First-principles data

Calculations on a regular C-C bond near the interface of SiO2 on the polar faces of 4H-SiC (model 4) (1.1 Å into the 4H-SiC from interface 1, the Si face, (0001), of 4H-SiC against SiO2, total charge 0, reaction: C-C + H2S → C-SH + H-C) with hybrid DFT (HSE06) (remark: one path at one site in one model; an end point may not be fully relaxed; not checked against measurements) yield an initial-state energy, EIS, with the lone neutral site and H2S in the gas phase as the energy zero of 1.70 eV.